First-principles data

- gaseous Mo(PhEt)(CO)2⁺, doublet, cation of: dicarbonyl(ethylbenzene)molybdenum: ωB97X-D3(BJ) charge on the Mo atom from Hirshfeld population analysis (HPA) 0.47 e, Hirshfeld charge on the ethylbenzene ligand 0.48 e, q_Hirshfeld per CO ligand 0.03 e, integrated spin density on the Mo atom (Hirshfeld partitioning) 0.72, Hirshfeld spin population on the ethylbenzene ligand 0.16, Hirshfeld spin per CO 0.06
- gaseous MoH2F⁺, quintet, rearranged, cation of: fluorodihydridomolybdenum: ωB97X-D3(BJ) charge on the Mo atom from Hirshfeld population analysis (HPA) 1.07 e, Hirshfeld partial charge on each hydrogen atom 0.08 e, charge on the F atom from Hirshfeld population analysis (HPA) -0.23 e, integrated spin density on the Mo atom (Hirshfeld partitioning) 3.73, Hirshfeld Nα − Nβ for each H atom 0.05, integrated spin density on the F atom (Hirshfeld partitioning) 0.17
- gaseous Mo(PH3)⁺, sextet, cation of: (phosphine)molybdenum: ωB97X-D3(BJ) charge on the Mo atom from Hirshfeld population analysis (HPA) 0.63 e, Hirshfeld (stockholder) charge on the phosphane ligand 0.37 e, integrated spin density on the Mo atom (Hirshfeld partitioning) 4.81, Hirshfeld spin population summed over the atoms of the phosphine ligand 0.19
- gaseous MoCl5(NHtBu), name: (tert-butylamido)pentachloromolybdenum: ωB97X-D3(BJ) (remark: the neutral has a lower form) charge on the Mo atom from Hirshfeld population analysis (HPA) 0.72 e, lowest Hirshfeld partial charge on any Cl atom -0.20 e, most positive chlorine Hirshfeld atomic charge -0.11 e, Hirshfeld charge on the tert-butylamido ligand 0.10 e
- gaseous MoCl5(AsH3), name: (arsine)pentachloromolybdenum: ωB97X-D3(BJ) charge on the Mo atom from Hirshfeld population analysis (HPA) 0.58 e, lowest Hirshfeld partial charge on any Cl atom -0.19 e, most positive chlorine Hirshfeld atomic charge -0.09 e, Hirshfeld charge on the arsine ligand 0.26 e, integrated spin density on the Mo atom (Hirshfeld partitioning) 0.82, lowest Hirshfeld atomic spin density among the Cl atoms -0.01
- gaseous Mo(NtBu)Me2, name: (tert-butylimido)dimethylmolybdenum: ωB97X-D3(BJ) charge on the Mo atom from Hirshfeld population analysis (HPA) 0.63 e, Hirshfeld charge on the NtBu ligand -0.19 e, least positive Hirshfeld group charge among the methyl ligands -0.24 e, most positive sum of stockholder (Hirshfeld) atomic charges over one methyl ligand -0.20 e, integrated spin density on the Mo atom (Hirshfeld partitioning) 1.97, Hirshfeld spin population on the NtBu ligand -0.08
- gaseous MoI5, name: molybdenum pentaiodide: ωB97X-D3(BJ) charge on the Mo atom from Hirshfeld population analysis (HPA) 0.35 e, lowest Hirshfeld partial charge on any I atom -0.10 e, most positive iodine Hirshfeld atomic charge 0.04 e, integrated spin density on the Mo atom (Hirshfeld partitioning) 0.93, lowest Hirshfeld atomic spin density among the I atoms -0.02, maximum Hirshfeld spin population on a single I atom 0.02
- gaseous MoOF2⁺, doublet, cation of: difluorooxomolybdenum: ωB97X-D3(BJ) charge on the Mo atom from Hirshfeld population analysis (HPA) 1.36 e, charge on the O atom from Hirshfeld population analysis (HPA) -0.13 e, Hirshfeld partial charge on each fluorine atom -0.12 e, integrated spin density on the Mo atom (Hirshfeld partitioning) 0.93, integrated spin density on the O atom (Hirshfeld partitioning) -0.01, Hirshfeld Nα − Nβ for each F atom 0.04
- gaseous MoSCl4⁺, doublet, rearranged, cation of: tetrachlorosulfidomolybdenum: ωB97X-D3(BJ) charge on the Mo atom from Hirshfeld population analysis (HPA) 0.68 e, charge on the S atom from Hirshfeld population analysis (HPA) 0.14 e, lowest Hirshfeld partial charge on any Cl atom 0.02 e, most positive chlorine Hirshfeld atomic charge 0.12 e, integrated spin density on the Mo atom (Hirshfeld partitioning) 0.77, integrated spin density on the S atom (Hirshfeld partitioning) -0.04
- gaseous MoO2Cl(NEt2)⁻, doublet, anion of: chloro(diethylamido)dioxomolybdenum: ωB97X-D3(BJ) charge on the Mo atom from Hirshfeld population analysis (HPA) 0.70 e, Hirshfeld partial charge on each oxygen atom -0.49 e, charge on the Cl atom from Hirshfeld population analysis (HPA) -0.35 e, stockholder (Hirshfeld) charge of the diethylamido ligand -0.36 e, integrated spin density on the Mo atom (Hirshfeld partitioning) 0.79, Hirshfeld Nα − Nβ for each O atom 0.03
- gaseous Mo(CO)4(PF3), name: tetracarbonyl(trifluorophosphine)molybdenum: ωB97X-D3(BJ) charge on the Mo atom from Hirshfeld population analysis (HPA) 0.22 e, algebraically smallest Hirshfeld charge of an individual carbon monoxide ligand -0.12 e, highest sum of the C and O Hirshfeld charges within one carbonyl ligand -0.02 e, sum of Hirshfeld atomic charges over the PF₃ ligand -0.01 e
- gaseous MoClBr, name: bromochloromolybdenum: ωB97X-D3(BJ) charge on the Mo atom from Hirshfeld population analysis (HPA) 0.48 e, charge on the Cl atom from Hirshfeld population analysis (HPA) -0.25 e, charge on the Br atom from Hirshfeld population analysis (HPA) -0.23 e, integrated spin density on the Mo atom (Hirshfeld partitioning) 3.75, integrated spin density on the Cl atom (Hirshfeld partitioning) 0.13, integrated spin density on the Br atom (Hirshfeld partitioning) 0.12